Simulation summary

amorphous phase of Si4O5N2, one triplet O2 molecule, at one cell's lowest site, centred 2.77 Å from the nearest atom of the undisturbed glass, closest contact O to O 2.81 Å, at rest by r2SCAN+rVV10 (remark: a learned potential made the glass; the search can miss sites where the gas takes an electron or reacts) => harmonic wavenumber ν̃ of the highest-frequency guest mode in a rigid glass matrix 1630 cm^-1, 2nd highest harmonic eigenfrequency of the guest with the glass immobilised 150 cm^-1, rigid-host harmonic frequency ω of guest mode 3 (in descending order of frequency) 130 cm^-1, 4th highest harmonic frequency of the guest (host atoms fixed) 90 cm^-1, 5th highest harmonic frequency of the guest (host atoms fixed) 80 cm^-1, 6th highest harmonic frequency of the guest (host atoms fixed) 60 cm^-1
interstitial O2 in amorphous In-Ga-O (In:Ga = 1:1) by DD-PBE0 (remark: a learned potential made the glass; not checked against measurements, and a related check on crystals missed) => standard deviation of the (0/-2) charge transition level across sites adjacent to voids 0.26 eV, standard deviation of the (0/-1) charge transition level across sites adjacent to voids 0.30 eV, standard deviation of the (-1/-2) charge transition level across sites adjacent to voids 0.42 eV
an isolated pair of neutral W and Pt atoms, lowest electronic state found, spin-unrestricted by scalar-relativistic r2SCAN => ⟨S**2⟩ at r = 1.6 Å 2.13, ⟨S**2⟩ at r = 1.8 Å 2.31, ⟨S**2⟩ at r = 2 Å 6.03, ⟨S**2⟩ at r = 2.2 Å 6.05
Si, carbon–gold defect pair (C_{Si}–Au_{Si}), charge 0, spin 1/2, about Cs symmetry, nucleus: Si with 4 Si at 2.35 to 2.38 Å, 5.86 Å from the atom with the most spin, mean of 2 alike by HSE06 (remark: the isotropic part lacks core polarization) => weakest principal silicon-29 hyperfine coupling -15.3 MHz, intermediate-magnitude principal value of the ²⁹Si hyperfine tensor -16.3 MHz, largest-magnitude principal value of the ²⁹Si hyperfine tensor -28.0 MHz
clean ruthenium (0001) surface, reaction Ru(chd)(CO)3 → Ru(chd)(CO)2* + CO* (Ru(chd)(CO)3 = tricarbonyl(1,3-cyclohexadiene)ruthenium) at a full inhibitor layer of (dimethylamino)trimethylsilane (bound by SiMe3(NMe2) → SiC5H14N* + ½ H2; 1.9 per nm²), 1.57 nm² cell by r2SCAN+rVV10 (remark: the inhibitors move aside, over an unknown barrier) => shorter reacting Ru-C distance at the transition state 1.88 Å, longer reacting Ru–C bond distance at the saddle point 2.87 Å
H2O2(ads) → 2 OH(ads) on Ir(111) by r2SCAN+rVV10//rev-vdW-DF2 (remark: the same calculation in rev-vdW-DF2 missed its lab check) => activation barrier relative to the adsorbed reactant 0.11 eV, Ea,app (from the gas-phase reactant) -0.73 eV
rutile-type TiO2 with 1 Ga on the Ti sublattice and 1 Cl on the O sublattice per 8-formula-unit cell, lowest arrangement found, stress-free, space group Cm, the ideal rutile cell's axes a ≤ b by r2SCAN+rVV10 (remark: this method missed its lab check; the cell is polar, so this may be a frozen ferroelectric's response; undoped rutile TiO2 comes out much too soft) => soft-mode frequency (E ∥ a) 53 cm^-1, soft-mode frequency ωs in the b direction 53 cm^-1, soft-mode frequency along the c axis 125 cm^-1, soft-mode dielectric strength normalised to the sum over all polar phonons (E ∥ a) 0.37, relative weight of the soft mode in the phonon part of the permittivity (E ∥ b) 0.37, proportion of the ionic dielectric response along c arising from the soft phonon 0.36
indium gallium zinc oxide InGaZnO4 (P2/m, monoclinic), zinc–tin defect pair (Zn_{Ga}–Sn_{In}), with its cations ordered, in its lowest form at each charge by r2SCAN (remark: not checked against measurements) => minimum principal component of the elastic dipole tensor for q = 0 (positive = expansive) -0.4 eV, second-largest principal component of the elastic dipole tensor for charge state 0 (positive if the defect expands the lattice) 0.9 eV, highest principal component of the elastic dipole tensor, P_max (charge state 0, positive for expansion of the host) 2.5 eV
amorphous Al2O3 with 7.2 OH per nm², reaction [C2H3O2]* + WF6 → F* + [C2H3O2]WF5* at a full inhibitor layer of acetic acid (bound by AcOH + OH* → C2H3O2* + H2O; 5.4 per nm²), 1.11 nm² cell by r2SCAN+rVV10 (remark: an unconfirmed saddle; one patch of a glass that a learned potential made; other bonds change too; the reference layer relaxed to a lower form; the slab has a lower form) => reacting W-O distance at the transition state 1.98 Å, reacting F-Al distance at the transition state 1.83 Å, reacting W-F distance at the transition state 2.35 Å, reacting O-Al distance at the transition state 3.40 Å
D022 Al3Ti(112) with a flat, clean surface, primitive surface cell by r2SCAN (remark: not checked against measurements) => proportion of electrons scattered into another band on reflection 0.21
the gas-phase dissociative ionization e⁻ + MnO → Mn⁺ + O + 2 e⁻ by ωB97M-V//ωB97X-D3(BJ) (remark: not checked against measurements) => thermochemical threshold Eth(0 K) 11.06 eV
Pd-Sn compound PdSn3 (Cmce, orthorhombic), r2SCAN structure, axes b < c < a by r2SCAN + Boltzmann transport with a constant mean free path (remark: this method missed its lab check; the bands' parts of the mean Hall coefficient nearly cancel, so unequal scattering could change even its sign) => normal Hall coefficient at 295 K (low field along a, negative for n-type conduction) -5.09 ×10⁻¹⁰ m³/C, ordinary low-field Hall coefficient RH for B ∥ b at 295 K (negative for electrons) 2.80 ×10⁻¹⁰ m³/C, low-field ordinary Hall coeff. (295 K, B ∥ c, n-type negative) -1.91 ×10⁻¹⁰ m³/C, orientation-averaged normal Hall coefficient at 295 K (low field, negative for n-type conduction) -1.40 ×10⁻¹⁰ m³/C
Si–N bond cleavage by HF together with H3O⁺ in the silicon nitride cluster model Si(NH2)2F-NH2 in aqueous solution, 3 further explicit waters, etchant at 1 mol/L, its parts already together, an alternative to the lowest path found, associative path by ωB97M-V/C-PCM//B3LYP-D4 (remark: this method missed its lab check; ωB97M-V's Si-N barriers are far below those from measured etch rates) => Gibbs free energy of activation ΔG‡ at 25 °C for the greatest climb from the reactants or any previously reached minimum 53.1 kJ mol⁻¹
the reaction Rh(CH2CHCH2)3* + O* → Rh(CH2CHCH2)2* + CH2CH(CH2)O* on Rh(211) by harmonic transition-state theory on rev-vdW-DF2 (remark: this method missed its lab check on barriers; a much lower path may exist; only an estimate, as no saddle converged) => log10 of the forward rate constant in s⁻¹ at 200 °C, per site at unit coverages 1.0, log10 of the forward rate constant in s⁻¹ at 300 °C, per site at unit coverages 3.2, log10 of the forward rate constant in s⁻¹ at 400 °C, per site at unit coverages 4.7, log10 of the reverse rate constant in s⁻¹ at 300 °C, per site at unit coverages 5.2
C3≡Si• dangling bond near the SiO2/4H-SiC polar-face interfaces, model 3, 0.7 Å into the 4H-SiC from interface 1, the Si face, (0001), of 4H-SiC against SiO2 by HISS (remark: one site in one model; the same calculation in HSE06 failed its lab check) => Et − Ev (+1/0), 4H-SiC 1.82 eV, Et − Ev (0/-1), 4H-SiC 3.31 eV
PH2 adsorbed on Al/Rh-terminated RhAl(110) by RPBE//rev-vdW-DF2 (remark: the same calculation in rev-vdW-DF2 missed its lab check) => E_form using PH3 gas and H2 gas as references -1.22 eV